Lu2ZnS4 [Fd-3m, no. 227], constrained to the Lu2CdS4 lattice
functional: PBEsol
Poisson's ratio (Hill average): 0.253
longitudinal speed of sound in a polycrystal: 4.208 km/s
transverse speed of sound in a polycrystal: 2.420 km/s
elastic Debye temperature: 279.5 K